* AgSe2 (Pa-3, No. 205): r²SCAN shear modulus μ 18 GPa, tensile modulus 50 GPa
* RuAgF7 (P2_1/c, No. 14): r²SCAN+rVV10 shear modulus μ 10 GPa, tensile modulus 26 GPa
* K2CaSe2O6 (R-3m, No. 166): r²SCAN+rVV10 shear modulus μ 23 GPa, tensile modulus 59 GPa
* Zn3Na2F8 (C2/m, No. 12): r²SCAN shear modulus μ 20 GPa, tensile modulus 54 GPa